Calculated properties

crystal & space group & functional & remark & result \\
\hline
Cd3BeO4 & Pmn21 & r2SCAN & - & highest phonon frequency 763 cm-1; highest longitudinal phonon frequency at gamma 763 cm-1; mean phonon frequency 335 cm-1; Debye temperature of the mean phonon frequency 642 K; widest phonon gap 117 cm-1; zero point energy 62.2 meV/atom \\
Ag2AlTe3 & Cc & r²SCAN+rVV10 & - & highest phonon frequency 316 cm-1; mean phonon frequency 127 cm-1; Debye temperature of the mean phonon frequency 243 K; widest phonon gap 118 cm-1; zero point energy 23.6 meV/atom; isochoric specific heat at 298 K 0.229 J/(g K) \\
Ag3HfF8 & Pm-3m & r2SCAN & has imaginary modes; may be too low, without LO-TO splitting & highest phonon frequency 509 cm-1 \\
ZnMnCr4Se8 & F-43m & r2SCAN & - & highest phonon frequency 294 cm-1; mean phonon frequency 178 cm-1; Debye temperature of the mean phonon frequency 341 K; widest phonon gap 16 cm-1; zero point energy 33.0 meV/atom; isochoric specific heat at 298 K 0.340 J/(g K) \\